Calculated properties

SnPbGe2 (Pmm2), (100) biaxial strain, ε_∥ = -2.4%, ε_⊥ = 0
functional: GGA-PBE
density of states within about 0.2 eV of the Fermi level: 0.153 states/eV per atom

NiAs-type TiTe (P63/mmc)
functional: MS2
density of states within about 0.2 eV of the Fermi level: 0.566 states/eV per atom
mean Fermi velocity: 2.595 10⁵ m/s

RuCoPtSi6 (Imm2), +1.5% (100) biaxial strain
functional: GGA-PBEsol
density of states within about 0.2 eV of the Fermi level: 0.232 states/eV per atom
energy relative to the unstrained cell: 5.751 meV/atom
mean in-plane stress, positive in tension: 4.167 GPa

Cu3Au3Sn2 (R-3m)
functional: GGA-PBEsol
density of states within about 0.2 eV of the Fermi level: 0.257 states/eV per atom